First-principles data

1. aminated m-HfO2(001) (3.8 μ-NH2 and 3.8 μ-OH per nm²), Mo(CO)6 adsorbed, 1.06 nm² cell, gas at 10 Pa: transition-state theory on r2SCAN+rVV10 (remark: not checked against measurements; the slab has a lower form) log10 θ_mol,eq (fractional, non-reactive) at 250 °C -7.7
2. clean TiN(100) surface, bis(ethylcyclopentadienyl)ruthenium adsorbed on a full inhibitor layer of 1,3-diisopropylimidazol-2-ylidene (bound by IiPr → C9H15N2* + ½ H2; 1.7 per nm²), 1.78 nm² cell, gas at 10 Pa: transition-state theory on r2SCAN+rVV10 (remark: not checked against measurements; with estimated vibrations) log10 θ_mol,eq (fractional, non-reactive) at 250 °C -6.2